| Compound | Symmetry | Case | Functional | BE relative to the VBM [eV] |
|---|---|---|---|---|
| hibonite (CaAl₁₂O₁₉) | - | Al 2p3/2 level | HSE06 hybrid DFT | 71.61 |
| PdF4 | Fdd2 | Pd 3d5/2 core level | HSE06 hybrid DFT | 336.49 |